Computed values

Within DFT-r2SCAN, Tl3ThF7 in Cm is found to have an electron mass parallel to the b-axis of 0.67 m0, a me* at 8° from a of 1.2 m0 and a me* at 8° from the ab-plane normal of 2.6 m0.
TaSrKS4 in #11 was studied in DFT-HSE06, where its calculated smallest valence-to-conduction band separation at the same k-point equals 3.39 eV, its calculated E_gap with SO coupling equals 3.39 eV and its calculated direct gap Eg,dir with spin-orbit coupling included equals 3.39 eV.
C10H22Cl6Ga2Se2 in #2 was studied in r2SCAN+rVV10 shifted to the HSE06 gap, where its refractive index extrapolated to infinite wavelength equals 1.73, its ε∞ equals 2.98, its refractive index n (λ = 589 nm) equals 1.75, its optical anisotropy Δn in the long-wavelength limit equals 0.075, its optical anisotropy Δn (589 nm) equals 0.081 and its Abbe coefficient equals 39.
Within r2SCAN+rVV10, C16H4N4Cl4 in #2 is found to have an energy above hull (E_hull) of 316 meV atom⁻¹, a cohesive energy per atom of 5.49 eV per atom and a mass density of 1.90 g/cc.
Within DFT-r2SCAN, ZnCu2RhSc4 in #166 is found to have an average Bader volume of Sc of 11.3 Å^3, an average Bader volume of Rh of 27.1 Å^3, an average Bader volume of Cu of 21.3 Å^3 and an average Bader volume of Zn of 22.9 Å^3.
NiCo3As12 in #148 was studied in DFT-r2SCAN, where its E_f equals -0.25 eV per atom.
Within DFT-r2SCAN, Pd2Ni2TiHf2As4 in #6 is found to have a principal EFG component Vzz at the Ti site of -1.28 ×10²¹ V/m², an asymmetry parameter of the electric field gradient at Ti of 0.51, a Ti NQCC (absolute value) of 7.67 MHz and a position of the highest-frequency peak in the titanium NQR spectrum of 1.60 MHz.
Within r2SCAN+rVV10, C14H10Ag2N2O9 in C2/c is found to have an electron mass parallel to the b-axis of 1.2 m0 and an electron effective mass at 2° from the c axis of 6.7 m0.
Sn4CuNi3La2 in #115 was studied in DFT-r2SCAN, where its lanthanum 5d density of states at the Fermi energy per eV per lanthanum atom equals 0.67, its lanthanum 4f density of states at the Fermi energy per eV per lanthanum atom equals 0.091, its nickel 3d density of states at the Fermi energy per eV per nickel atom equals 0.52, its copper 3d density of states at the Fermi energy per eV per copper atom equals 0.10, its tin 5s density of states at the Fermi energy per eV per tin atom equals 0.036 and its tin 5p density of states at the Fermi energy per eV per tin atom equals 0.34.
MgPdPt in Pnma was studied in DFT-r2SCAN, where its resistivity × MFP, worst axis equals 18.9 ×10⁻¹⁶ Ω m².
Zr2ZnAg2F14 in #12 was studied in DFT-r2SCAN, where its average volume per atom equals 14.4 Å3/atom.
Within r2SCAN with spin–orbit coupling, Li2SnBr4 in C2/m is found to have a hole-band spin splitting of 0.00 meV, a k-linear spin-splitting coefficient of the valence band of 0.00 eV Å, a CB spin splitting of 0.00 meV and a k-linear conduction-band spin-splitting coefficient of 0.00 eV Å.
Within DFT-r2SCAN, Pd8AsP2 in C2/m is found to have a palladium 4d density of states at the Fermi energy per eV per palladium atom of 0.23, an arsenic 4s density of states at the Fermi energy per eV per arsenic atom of 0.061, an arsenic 4p density of states at the Fermi energy per eV per arsenic atom of 0.30 and a phosphorus 3p density of states at the Fermi energy per eV per phosphorus atom of 0.38.
Within DFT-r2SCAN, AlTa6C3S6 in C2/m is found to have a bulk modulus of 132 GPa.
ScU3Sb5 in #193 was studied in r2SCAN+rVV10, where its resistivity × MFP, worst axis equals 65.9 ×10⁻¹⁶ Ω m² and its spin polarization P of the electric current equals -54 %.
Sc2BiTe in R3m was studied in r2SCAN+rVV10, where its DOS(EF) equals 0.48 per eV per atom.
Within r2SCAN+rVV10, AgKCsSb in #11 is found to have a NN Ag–Sb separation of 2.69 angstrom, a NN K–Sb separation of 3.56 angstrom and a NN Cs–Ag separation of 3.75 angstrom.
SrPdCuSb2 in P4/nmm was studied in DFT-r2SCAN, where its absorptive part of the interband relative permittivity at 3 eV equals 12 and its absorptive part of the interband relative permittivity at 5 eV equals 7.0.
AlMoSc in #74 was studied in DFT-r2SCAN, where its ħω_p equals 4.15 eV, its root-mean-square Fermi velocity equals 4.16 ×10⁵ m/s, its λ × ρ0 equals 12.7 ×10⁻¹⁶ Ω m², its lowest Drude plasma frequency equals 3.65 eV, its ωp,max equals 4.96 eV and its resistivity × MFP along the best axis equals 9.88 ×10⁻¹⁶ Ω m².
V2NpCsO8 in #12 was studied in r2SCAN+U, where its valence band edge splitting ΔEv between spin channels equals 1.19 eV and its opposite-spin conduction band edge above the CBM equals 0.71 eV.
Cu2RhF6 in Pnnm was studied in r2SCAN+U, where its NN Cu–F separation equals 1.98 angstrom and its NN Rh–F separation equals 1.99 angstrom.
NiBaAs in #198 was studied in DFT-r2SCAN, where its shear modulus μ equals 28.1 GPa, its E equals 73.9 GPa, its Poisson's coefficient ν equals 0.32, its mass density equals 6.45 g/cc, its bulk modulus B equals 67.2 GPa and its A^U equals 0.37.
Within r2SCAN+U shifted to the HSE06 gap, Sc2VO5 in Pna21 is found to have a refractive index for 589 nm light polarised parallel to the a-axis of 2.21, an index of refraction for b-polarized light (589 nm) of 2.18 and a refractive index for 589 nm light polarised parallel to the c-axis of 2.52.
HfTi2AlN in Cmcm was studied in DFT-r2SCAN, where its elastic constant C11 equals 311 GPa, its elastic constant C12 equals 74.8 GPa, its elastic constant C13 equals 109 GPa, its elastic constant C22 equals 268 GPa, its elastic constant C23 equals 72.3 GPa and its elastic constant C33 equals 318 GPa.